First-principles data

According to DFT-r2SCAN, a neutral vacant sulfur site in NaPd<sub>3</sub>S<sub>4</sub> (space group Pm-3n, no. 223) has a change in net magnetic moment per vacancy of 0.00 Bohr magnetons.